Cd2Br3Cl3 (space group C2) (at 0.5 GPa) was studied in TASK, where its calculated band gap equals 3.26 eV. ordered Mg0.5Cd0.25Zn0.25O (space group Cm) (biaxially strained by +0.5% in the (001) plane) was studied in r²SCAN-L, where its calculated band gap equals 1.62 eV. CaAg2In (space group Fm-3m) (4.5 GPa) was studied in HSE06 hybrid DFT, where its calculated band gap equals 0.00 eV. Within HISS, Zr2CoNi (space group P21/m) is found to have a calculated band gap of 0.00 eV. Within HSE06 hybrid DFT, NbMoN2 (space group Pmc21) is found to have a calculated band gap of 0.00 eV. Within HSE03+SOC, Ti2WIn (space group P4/mmm) (uniaxial strain ∥ [110]: +1%) is found to have a calculated band gap of 0.00 eV. Within B3LYP, Ba6Se3TeS2 (space group C2/m) is found to have a calculated band gap of 3.15 eV. Within HSE12, LaFeCo2 (space group C2/m) is found to have a calculated band gap of 0.00 eV. Within HSE06 hybrid DFT, Au4Sn2Se3STe2 (space group P1) (on the lattice of Ag4Sn2Se3STe2) is found to have a calculated band gap of 1.56 eV. Within GW (G0W0 from r²SCAN), silicon carbide (SiC) (space group P42/mnm) (-3% uniaxial deformation along [100], cell otherwise fixed) is found to have a calculated band gap of 3.10 eV. When unstrained SiC (phase not stated) is measured, the band gap is 3.0 eV (indirect). Within HSE06 hybrid DFT, BaSrPF (space group P4/nmm) is found to have a calculated band gap of 2.05 eV. Hf2SnSe6 (space group P-3m1) (biaxially strained by +1.5% in the (0001) plane) was studied in rVV10, where its calculated band gap equals 0.28 eV. Within DFT-LDA, Sc2GeSe (space group R-3m) is found to have a calculated band gap of 0.00 eV. TlZnF3 (space group Pm-3m) was studied in DD-RSH-CAM, where its calculated band gap equals 6.42 eV. Within r²SCAN+rVV10, TiZrS3Se (space group Cm) is found to have a calculated band gap of 0.47 eV. Within HSE06 hybrid DFT, CaPbO2S (space group P4mm) (on the lattice of CaSnO2S) is found to have a calculated band gap of 1.06 eV.